Computed values

When a full inhibitor layer of CF3COOH (bound by CF3COOH → C2O2F3* + ½ H2) on bare (111) face of copper (1.48 nm² cell, 6.1 molecules per nm²) is calculated with r²SCAN+rVV10, the average oxygen–copper distance for the bonds that attach the adsorbate to the surface is 2.04 Å, the mean qB of the largest adsorbed fragment of each molecule is -0.65 e and the inhibitor-induced change in the dipole moment of the cell, relative to the uninhibited surface, positive if its positive end points away from the surface is -1.15 e Å.
We ran r²SCAN+rVV10 on a full inhibitor layer of ethanol (bound by EtOH + OH* → C2H5O* + H2O) on Cu2O(100) slab with 5.6 bridge-bonded OH per nm² (native Cu oxide model) (1.43 nm² cell, 5.6 molecules per nm²) and found that its average oxygen–copper distance for the bonds that attach the adsorbate to the surface is 1.85 Å, its mean qB of the largest adsorbed fragment of each molecule is -0.61 e and its inhibitor-induced change in the dipole moment of the cell, relative to the uninhibited surface, positive if its positive end points away from the surface is 0.39 e Å.